Calculated properties

Ti₅In₄ (I4/mmm, No. 139) by DFT (PBEsol) -> lattice parameter along the a axis 10.09 Å, cell parameter along the c axis 3.273 Å, crystal density 6.965 g/cm3, nearest-neighbor distance averaged over all atoms 2.836 Å